Within DFT-r2SCAN, Ta2Nb4MoC7 (R-3m) is found to have a cell parameter a of 3.153 Å and a cell length c of 54.04 Å. a (010)-oriented IrAsTe surface (Pca2₁) (18.5 Å thick film) was studied in DFT-r2SCAN, where its ionization energy equals 5.11 eV. The neutral point defect V_Bi in Mg₂RhBiO₆ (R3) (40-atom cell, chemical potentials of the pure elements) was studied in DFT-r2SCAN, where its energy of formation equals 6.28 eV. RuSn (Cmmm) was studied in DFT-PBEsol, where its N(E) within ~0.4 eV of E_F equals 1.221 states/eV per atom, its DOS spin polarization near E_F equals -10.69 % and its largest single-site spin moment (m_max) equals 0.403 μ_B.